Within r2SCAN, the (001) face of TaBa2O4 [I4/mmm] (film thickness 13.3 Å) is found to have a density of states within about 0.2 eV of the Fermi level of 0.343 states/eV per atom.
Within HSE06, the (110) surface of TiTa4Mo5 [P4/mmm] (9.0 Å film) is found to have a density of states within about 0.2 eV of the Fermi level of 0.667 states/eV per atom.
The (110) surface of MnFe3Co [Imm2] (7.9 Å film) was studied in r2SCAN, where its density of states within about 0.2 eV of the Fermi level equals 0.919 states/eV per atom, its spin polarisation near the Fermi level equals -59.72 % and its largest spin moment on one atom equals 3.422 μB.
BiPd4Pt4 [I4/mmm] was studied in r2SCAN, where its density of states within about 0.2 eV of the Fermi level equals 0.943 states/eV per atom.
The (101) face of Al5PdCo4 [P4/mmm] (film thickness 8.3 Å) was studied in r2SCAN, where its density of states within about 0.2 eV of the Fermi level equals 0.357 states/eV per atom, its spin polarisation near the Fermi level equals 20.62 % and its largest spin moment on one atom equals 1.769 μB.
Within PBEsol, CuIrMg3 [Cmcm] is found to have a density of states within about 0.2 eV of the Fermi level of 0.410 states/eV per atom.
A (100)-oriented film of IrPTe (~10 Å thick, indexed on the ordered crystal's axes, outermost Te replaced by S) was studied in LDA, where its density of states within about 0.2 eV of the Fermi level equals 0.452 states/eV per atom.
The (11-20) face of Hf4C2AsS [P-6m2] (film thickness 5.0 Å) was studied in r2SCAN, where its density of states within about 0.2 eV of the Fermi level equals 0.467 states/eV per atom.
The (010) face of GaSc2Te [Cmcm] (film thickness 11.0 Å) was studied in PBEsol, where its density of states within about 0.2 eV of the Fermi level equals 0.853 states/eV per atom.
Within LDA, Al3CuAg [I4mm] is found to have a density of states within about 0.2 eV of the Fermi level of 0.338 states/eV per atom.
The (001) face of TiZrC [C2/m] (film thickness 10.8 Å) was studied in PBEsol, where its density of states within about 0.2 eV of the Fermi level equals 0.917 states/eV per atom.
The (11-20) face of La2CaP [R-3m] (film thickness 8.0 Å) was studied in r2SCAN, where its density of states within about 0.2 eV of the Fermi level equals 1.183 states/eV per atom.
Within HSE06, the (010) face of NbTiZrN3 [C2/c] (film thickness 14.0 Å) is found to have a density of states within about 0.2 eV of the Fermi level of 0.306 states/eV per atom.
Within r2SCAN, a (110)-oriented film of NbTaTi3 (~10 Å thick, indexed on the ordered crystal's axes) is found to have a density of states within about 0.2 eV of the Fermi level of 1.506 states/eV per atom.
A (0001)-oriented film of CoRu4 (film thickness ~11 Å, {111}-oriented with respect to the parent cubic axes, Cu in place of the outermost Ru) was studied in MS-B86bl, where its density of states within about 0.2 eV of the Fermi level equals 1.070 states/eV per atom, its spin polarisation near the Fermi level equals 3.80 % and its largest spin moment on one atom equals 1.682 μB.
The (010) surface of Ca2YAu3 [Cmmm] (7.6 Å film) was studied in HSE06, where its density of states within about 0.2 eV of the Fermi level equals 0.562 states/eV per atom.
TaIrCo [P63/mmc] was studied in vdW-DF-cx, where its density of states within about 0.2 eV of the Fermi level equals 0.740 states/eV per atom.
The (10-10) face of Pt2Ca [P63/mmc] (film thickness 9.3 Å) was studied in HSE06, where its density of states within about 0.2 eV of the Fermi level equals 0.536 states/eV per atom.
Within HSE03+SOC, Hf2ScSi2 [P4/mbm] is found to have a density of states within about 0.2 eV of the Fermi level of 0.663 states/eV per atom.
Within r2SCAN, the (001) surface of UTcC2 [Pnma] (16.4 Å film) is found to have a density of states within about 0.2 eV of the Fermi level of 1.288 states/eV per atom.
A (10-10) film of Y3Sb2Te (about 11 Å thick ({211} on the underlying cubic axes)) was studied in vdW-DF-cx, where its density of states within about 0.2 eV of the Fermi level equals 0.691 states/eV per atom.
Within PBEsol, the (110) face of InAgPdHf [F-43m] (film thickness 11.6 Å) is found to have a density of states within about 0.2 eV of the Fermi level of 0.603 states/eV per atom.
Within vdW-DF-cx, the (101) face of Cu4Ni2Ca [I4/mmm] (film thickness 11.3 Å) is found to have a density of states within about 0.2 eV of the Fermi level of 0.547 states/eV per atom.
The (010) face of Au3Ge2 [P-1] (film thickness 21.0 Å) was studied in vdW-DF3-opt2, where its density of states within about 0.2 eV of the Fermi level equals 0.368 states/eV per atom.
The (10-10) surface of MgYAl [P63/mmc] (4.4 Å film) was studied in r2SCAN+SOC, where its density of states within about 0.2 eV of the Fermi level equals 1.015 states/eV per atom.
The (100) face of Ir4Ru5 [I4/mmm] (film thickness 12.1 Å) was studied in r2SCAN, where its density of states within about 0.2 eV of the Fermi level equals 1.097 states/eV per atom.
The (100) face of Rh2ScSi [I4/mmm] (film thickness 6.2 Å) was studied in PBEsol, where its density of states within about 0.2 eV of the Fermi level equals 0.833 states/eV per atom.
Within LDA, the (110) face of Ir4Mg [I4/m] (film thickness 8.6 Å) is found to have a density of states within about 0.2 eV of the Fermi level of 1.034 states/eV per atom.
A (100)-oriented film of AgPd2Ti2 (~15 Å thick, indexed on the ordered crystal's axes, outermost Pd replaced by Cu) was studied in PBEsol, where its density of states within about 0.2 eV of the Fermi level equals 1.056 states/eV per atom, its spin polarisation near the Fermi level equals 9.28 % and its largest spin moment on one atom equals 0.806 μB.
Within HSE06, the (110) face of GaCu2AgS4 [Pmn21] (film thickness 9.7 Å) is found to have a density of states within about 0.2 eV of the Fermi level of 0.426 states/eV per atom.
The (010) surface of Y2PdCuAl4 [Amm2] (8.5 Å film) was studied in r2SCAN, where its density of states within about 0.2 eV of the Fermi level equals 0.541 states/eV per atom.
Within r2SCAN, Cu5Ag4 [P-1] is found to have a density of states within about 0.2 eV of the Fermi level of 0.269 states/eV per atom.